DFT results

Q: What does HSE06 give for CaRh3Ge2 (P6/mmm, No. 191)?
A: The shear modulus (Hill average) is 83.05 GPa, the Young's modulus (Hill average) is 210.8 GPa, the elastic constant C11 is 232.6 GPa, the elastic constant C12 is 73.01 GPa, the elastic constant C13 is 116.9 GPa and the elastic constant C33 is 334.0 GPa.

Q: What does PET-OMat-S (machine-learned potential) give for Mn6Fe5Ge (Cmmm, No. 65)?
A: The shear modulus (Hill average) is 73.25 GPa, the Young's modulus (Hill average) is 191.4 GPa, the highest zone-centre vibration of the computed cell is 312.9 cm⁻¹, the Poisson's ratio (Hill average) is 0.307, the longitudinal speed of sound in a polycrystal is 5.658 km/s and the transverse speed of sound in a polycrystal is 2.988 km/s.

Task: estimate the PET-OMAD-S (machine-learned potential) result for Ti2PdSi2 (P4/mbm).
Answer: shear modulus (Hill average) 93.08 GPa, Young's modulus (Hill average) 232.3 GPa, elastic constant C11 279.7 GPa, elastic constant C12 109.3 GPa, elastic constant C13 103.8 GPa and elastic constant C33 205.6 GPa

Q: What does PET-OMat-S (machine-learned potential) give for In2Ga3As3Sb2 (Cm)?
A: The shear modulus (Hill average) is 27.28 GPa, the Young's modulus (Hill average) is 68.76 GPa, the Poisson's ratio (Hill average) is 0.260, the Vickers hardness (empirical estimate) is 4.119 GPa, the longitudinal speed of sound in a polycrystal is 3.990 km/s and the transverse speed of sound in a polycrystal is 2.272 km/s.

Q: What does EAM (force field) give for TaW4Mo (P-3m1, No. 164)?
A: The shear modulus (Hill average) is 132.7 GPa, the Young's modulus (Hill average) is 343.3 GPa, the elastic constant C11 is 458.0 GPa, the elastic constant C12 is 191.2 GPa, the elastic constant C13 is 184.6 GPa and the elastic constant C33 is 458.8 GPa.

Task: estimate the PET-MAD-S 1.6 (machine-learned potential) result for BaSrZn4AlSn3 (I212121, No. 24).
Answer: shear modulus (Hill average) 23.33 GPa, Young's modulus (Hill average) 60.68 GPa, highest zone-centre vibration of the computed cell 207.9 cm⁻¹, energy of mixing from Ba2Zn4AlSn3 and Sr2Zn4AlSn3 in the P-4m2 structure 3.393 meV/atom, Poisson's ratio (Hill average) 0.300 and longitudinal speed of sound in a polycrystal 3.679 km/s

Q: What does MACE-MPA-0 (machine-learned potential) give for BaEuTi2O5 (I4mm)?
A: The shear modulus (Hill average) is 64.98 GPa, the Young's modulus (Hill average) is 165.7 GPa, the highest zone-centre vibration of the computed cell is 551.7 cm⁻¹, the energy of mixing from Ba2Ti2O5 and Eu2Ti2O5 in the P4/mmm structure is 22.55 meV/atom, the Poisson's ratio (Hill average) is 0.275 and the longitudinal speed of sound in a polycrystal is 5.866 km/s.

Task: estimate the PET-OMat-S (machine-learned potential) result for Zn3Cd3S4Se2 (P1, No. 1).
Answer: shear modulus (Hill average) 22.16 GPa, Young's modulus (Hill average) 58.58 GPa, highest zone-centre vibration of the computed cell 294.6 cm⁻¹, Poisson's ratio (Hill average) 0.322, longitudinal speed of sound in a polycrystal 4.245 km/s and transverse speed of sound in a polycrystal 2.176 km/s

Q: What does PET-OMat-S (machine-learned potential) give for NbAu2 (I4/mmm, No. 139)?
A: The shear modulus (Hill average) is 47.42 GPa, the Young's modulus (Hill average) is 128.7 GPa, the elastic constant C11 is 212.8 GPa, the elastic constant C12 is 101.5 GPa, the elastic constant C13 is 131.3 GPa and the elastic constant C33 is 191.3 GPa.

Task: estimate the SevenNet-l3i5 (machine-learned potential) result for Rh4Cu3NiAl4 (Amm2, No. 38).
Answer: shear modulus (Hill average) 19.74 GPa, Young's modulus (Hill average) 54.68 GPa, highest zone-centre vibration of the computed cell 412.9 cm⁻¹, Poisson's ratio (Hill average) 0.385, longitudinal speed of sound in a polycrystal 3.968 km/s and transverse speed of sound in a polycrystal 1.717 km/s

Q: What does MACE-MPA-0 (machine-learned potential) give for Cd2HgO3 (R-3m, No. 166)?
A: The shear modulus (Hill average) is 17.85 GPa, the Young's modulus (Hill average) is 50.29 GPa, the elastic constant C11 is 113.2 GPa, the elastic constant C12 is 62.80 GPa, the elastic constant C13 is 75.22 GPa and the elastic constant C33 is 217.4 GPa.

Task: estimate the SevenNet-0 (machine-learned potential) result for HfZr2Ir2Cu (C2/m, No. 12) (remark: doubtful: it relaxed to a cell whose proportions differ from the given one's by over 8%).
Answer: shear modulus (Hill average) 22.83 GPa, Young's modulus (Hill average) 65.21 GPa, highest zone-centre vibration of the computed cell 178.1 cm⁻¹, Poisson's ratio (Hill average) 0.428, longitudinal speed of sound in a polycrystal 3.809 km/s and transverse speed of sound in a polycrystal 1.352 km/s

Task: estimate the PET-OMat-S (machine-learned potential) result for Ga3Al2N3SbAs (Cm).
Answer: shear modulus (Hill average) 49.50 GPa, Young's modulus (Hill average) 127.2 GPa, highest zone-centre vibration of the computed cell 593.7 cm⁻¹, Poisson's ratio (Hill average) 0.284, longitudinal speed of sound in a polycrystal 5.626 km/s and transverse speed of sound in a polycrystal 3.087 km/s

Task: estimate the PET-OMat-S (machine-learned potential) result for Hf2Co2In (P4/mbm, No. 127).
Answer: shear modulus (Hill average) 56.59 GPa, Young's modulus (Hill average) 148.9 GPa, elastic constant C11 197.4 GPa, elastic constant C12 91.47 GPa, elastic constant C13 110.1 GPa and elastic constant C33 198.9 GPa

Q: What does r2SCAN give for Ni5Si (Cmmm, No. 65) (remark: doubtful)?
A: The shear modulus (Hill average) is 100.0 GPa, the Young's modulus (Hill average) is 261.9 GPa, the Poisson's ratio (Hill average) is 0.309, the longitudinal speed of sound in a polycrystal is 6.522 km/s, the transverse speed of sound in a polycrystal is 3.426 km/s and the elastic Debye temperature is 521.8 K.

Q: What does EAM (force field) give for Ti5Ni6Al (Immm) (remark: doubtful: it relaxed to a cell whose proportions differ from the given one's by over 8%)?
A: The shear modulus (Hill average) is 35.16 GPa, the Young's modulus (Hill average) is 96.09 GPa, the Poisson's ratio (Hill average) is 0.367, the longitudinal speed of sound in a polycrystal is 5.242 km/s, the transverse speed of sound in a polycrystal is 2.406 km/s and the elastic Debye temperature is 334.2 K.

Task: estimate the PET-MAD-S 1.6 (machine-learned potential) result for Ca5MgSe6 (P-62m, No. 189).
Answer: shear modulus (Hill average) 12.98 GPa, Young's modulus (Hill average) 35.23 GPa, highest zone-centre vibration of the computed cell 241.7 cm⁻¹ and Poisson's ratio (Hill average) 0.357

Task: estimate the MACE-MPA-0 (machine-learned potential) result for Ca2O2Cl3 (C2/m) (remark: doubtful: it relaxed to a cell whose proportions differ from the given one's by over 8%).
Answer: shear modulus (Hill average) 10.85 GPa, Young's modulus (Hill average) 28.35 GPa, Poisson's ratio (Hill average) 0.307, longitudinal speed of sound in a polycrystal 4.110 km/s, transverse speed of sound in a polycrystal 2.169 km/s and elastic Debye temperature 255.8 K

Task: estimate the EAM (force field) result for TiAlMo12 (P2/m).
Answer: shear modulus (Hill average) 101.6 GPa, Young's modulus (Hill average) 262.6 GPa, highest zone-centre vibration of the computed cell 300.6 cm⁻¹, energy of mixing from TiMo6 and AlMo6 in the R-3m structure -0.783 meV/atom, Poisson's ratio (Hill average) 0.293 and longitudinal speed of sound in a polycrystal 6.157 km/s

Task: estimate the MACE-MPA-0 (machine-learned potential) result for CuCd2AlSe4 (I-4, No. 82).
Answer: shear modulus (Hill average) 17.10 GPa, Young's modulus (Hill average) 46.00 GPa, elastic constant C11 64.67 GPa, elastic constant C12 43.98 GPa, elastic constant C13 42.78 GPa and elastic constant C33 57.85 GPa

Q: What does MACE-MPA-0 (machine-learned potential) give for Pu4Se3S (Pm-3m)?
A: The shear modulus (Hill average) is 41.15 GPa, the Young's modulus (Hill average) is 102.3 GPa, the highest zone-centre vibration of the computed cell is 192.6 cm⁻¹, the energy of mixing from PuSe and PuS in the Fm-3m structure is 20.15 meV/atom, the Poisson's ratio (Hill average) is 0.243 and the longitudinal speed of sound in a polycrystal is 3.391 km/s.

Task: estimate the PET-OMat-S (machine-learned potential) result for IrNiO4 (P2/c, No. 13).
Answer: shear modulus (Hill average) 75.80 GPa, Young's modulus (Hill average) 194.1 GPa, Poisson's ratio (Hill average) 0.280, longitudinal speed of sound in a polycrystal 5.525 km/s, transverse speed of sound in a polycrystal 3.052 km/s and elastic Debye temperature 459.3 K

Task: estimate the MACE-MPA-0 (machine-learned potential) result for SrNb2O6 (P-31m).
Answer: shear modulus (Hill average) 38.37 GPa, Young's modulus (Hill average) 101.5 GPa, elastic constant C11 205.4 GPa, elastic constant C12 108.0 GPa, elastic constant C13 51.44 GPa and elastic constant C33 103.0 GPa

Q: What does PET-OMat-S (machine-learned potential) give for Na3Sr3Sb2Bi (P-62m, No. 189)?
A: The shear modulus (Hill average) is 16.90 GPa, the Young's modulus (Hill average) is 42.03 GPa, the elastic constant C11 is 42.95 GPa, the elastic constant C12 is 18.54 GPa, the elastic constant C13 is 16.40 GPa and the elastic constant C33 is 58.95 GPa.